Computed values

Within r²SCAN, Ca5In2Ga2 [Cmce] is found to have an average volume of calcium atoms by Bader partitioning of 16.6 Å3, an average volume of indium atoms by Bader partitioning of 50.9 Å3 and an average volume of gallium atoms by Bader partitioning of 39.8 Å3. Cs3Br2F [Cmcm] was studied in r2SCAN+rVV10, where its average volume of cesium atoms by Bader partitioning equals 38.6 Å3, its average volume of bromine atoms by Bader partitioning equals 45.1 Å3 and its average volume of fluorine atoms by Bader partitioning equals 19.5 Å3. Within r2SCAN+rVV10, (NH4)2H2P2O6 [Pccn] is found to have an average volume of nitrogen atoms by Bader partitioning of 16.8 Å3, an average volume of hydrogen atoms by Bader partitioning of 2.4 Å3, an average volume of phosphorus atoms by Bader partitioning of 5.6 Å3 and an average volume of oxygen atoms by Bader partitioning of 18.6 Å3. CsTe4Se2 [P1] was studied in r2SCAN+rVV10, where its average volume of cesium atoms by Bader partitioning equals 38.5 Å3, its average volume of tellurium atoms by Bader partitioning equals 38.5 Å3 and its average volume of selenium atoms by Bader partitioning equals 34.9 Å3. Ca4Pt3Ge [Pmm2] was studied in r²SCAN, where its average volume of calcium atoms by Bader partitioning equals 14.5 Å3, its average volume of platinum atoms by Bader partitioning equals 34.3 Å3 and its average volume of germanium atoms by Bader partitioning equals 29.8 Å3. Ho3Ir3Ga8 [Immm] was studied in r²SCAN, where its average volume of holmium atoms by Bader partitioning equals 16.0 Å3, its average volume of iridium atoms by Bader partitioning equals 21.3 Å3 and its average volume of gallium atoms by Bader partitioning equals 17.0 Å3. KGePo3 [P-1] was studied in r2SCAN+rVV10, where its average volume of potassium atoms by Bader partitioning equals 23.9 Å3, its average volume of germanium atoms by Bader partitioning equals 22.7 Å3 and its average volume of polonium atoms by Bader partitioning equals 47.1 Å3. Within r²SCAN, Y3Pd2Zn7 [R-3m] is found to have an average volume of yttrium atoms by Bader partitioning of 16.7 Å3, an average volume of palladium atoms by Bader partitioning of 20.0 Å3 and an average volume of zinc atoms by Bader partitioning of 17.8 Å3.